Computed values

Compound	Space group	System	Functional	Remark	ΔHf [eV atom⁻¹]
Nb₂AlC MAX phase	P6₃/mmc	-	GGA-PBEsol	doubtful: it includes the strain energy of another functional's geometry	-0.6
TaNb₅C₃N₃	P31m	1:1 superlattice	r²SCAN	-	-1.0
AuAgInSn	Pmm2	1:1 superlattice	PBE+D3(BJ)	doubtful: it includes the strain energy of another functional's geometry	-0.1
SiC₃	P4̄m2	-	r²SCAN	-	0.4
chalcopyrite AgAlS2	I-42d	-	r²SCAN	doubtful: it includes the strain energy of another functional's geometry	-0.9
defect chalcopyrite mercury gallium sulfide	I4̄	-	GGA-PBE	doubtful: it includes the strain energy of another functional's geometry	-0.5
Hf₃O	P6₃22	-	revTPSS	doubtful: it includes the strain energy of another functional's geometry	-1.4
In₂GaSe₄	-	isolated sheet	PBE+D3(BJ)	-	-0.4